Computed values

When a neutral S vacancy (site 3 of 4) in 8H-ZnS in P63mc (48-atom cell) is calculated with PBE0@PBE, the computed max. energy gap near EF is 3.630 eV and the computed HOMO-LUMO energy gap ΔEHL is 3.630 eV. Experiment gives undoped ZnS (8H, P63mc) a band gap of 3.83 eV.